First-principles data

* Al3As2Sb [P3m1], Te substituting for Sb, 1 in 4: PBEsol computed widest gap near the Fermi level 0.876 eV, computed gap between filled and empty levels 0.000 eV